HSE06 ΔSCF on r2SCAN geometries gives the nearest metal to an H on metal at interstitial H (charge -1) in amorphous oxide with a metal composition of In:Ga:Zn = 2:1:3 (remark: not checked against measurements; a learned potential made the glass; some sites include a lasting rearrangement of the glass; most sites probably have a lower form) a 1σ spread of the Ga 2p core-level binding-energy shift over 5 sites where that atom is Ga of 0.29 eV and a 1σ spread of the In 3d core-level binding-energy shift over 6 sites where that atom is In of 0.13 eV.